{"compound": "elementary step AlH(CH3)* → Al(CH3)* + H* at the Al/Ru-terminated (110) surface of RuAl", "method": "rev-vdW-DF2", "aluminum-hydrogen distance in the activated complex (bond being broken) [Å]": 2.50, "transition-state imaginary-mode wavenumber with immobile slab atoms, sign dropped [cm⁻¹]": 385, "q_Bader(ads) at the TS [e]": 0.87, "zero-point energy correction to the forward activation energy [eV]": -0.05}
{"compound": "AlH(CH3)2(ads) → Al(CH3)2(ads) + H(ads) on iPr-dad-precovered (1.2 nm⁻²) Al/Ni-terminated NiAl(110)", "system": "1.64 nm² cell, iPr-dad: 1,4-diisopropyl-1,4-diazabutadiene", "method": "rev-vdW-DF2", "aluminum-hydrogen distance in the activated complex (bond being broken) [Å]": 2.46, "transition-state imaginary-mode wavenumber with immobile slab atoms, sign dropped [cm⁻¹]": 329, "q_Bader(ads) at the TS [e]": 0.08, "zero-point energy correction to the forward activation energy [eV]": -0.05}
{"compound": "splitting of surface-bound AlH(CH3)2 into surface-bound Al(CH3)2 and H on the Al/Sc-terminated (111) face of Al3Sc already carrying 8.6 adsorbed chlorine atoms per square nanometer", "system": "surface cell area 1.16 nm²", "method": "rev-vdW-DF2", "remark": "the saddle has no imaginary mode on a rigid slab; the layer rearranges into a higher form than its reference, and a lower one may exist", "aluminum-hydrogen distance in the activated complex (bond being broken) [Å]": 2.26, "q_Bader(ads) at the TS [e]": 0.01, "zero-point energy correction to the forward activation energy [eV]": -0.03}
{"compound": "reaction AlH3(N(CH3)3)* → AlH2(N(CH3)3)* + H* on Al/Co-terminated CoAl(110) precovered with 6.6 Cl per nm²", "system": "surface cell area 0.91 nm²", "method": "rev-vdW-DF2", "remark": "the layer rearranges into a higher form than its reference, and a lower one may exist", "aluminum-hydrogen distance in the activated complex (bond being broken) [Å]": 2.28, "transition-state imaginary-mode wavenumber with immobile slab atoms, sign dropped [cm⁻¹]": 638, "q_Bader(ads) at the TS [e]": 0.55, "zero-point energy correction to the forward activation energy [eV]": -0.08}
{"compound": "reaction AlH3(N(CH3)3)* → AlH2(N(CH3)3)* + H* on Mo(110) precovered with 14.3 Al per nm²", "system": "surface cell area 1.12 nm²", "method": "rev-vdW-DF2", "aluminum-hydrogen distance in the activated complex (bond being broken) [Å]": 2.64, "transition-state imaginary-mode wavenumber with immobile slab atoms, sign dropped [cm⁻¹]": 78, "zero-point energy correction to the forward activation energy [eV]": -0.06}